r2SCAN+rVV10 run on C₁₂O₁₂Ru₄S₄ (space group I4̄3m, #217), at 4.5 GPa finished: computed smallest direct gap = 2.868 eV
LDA run on MgHg2Zn3Te6 (space group P3m1) finished: computed smallest direct gap = 0.328 eV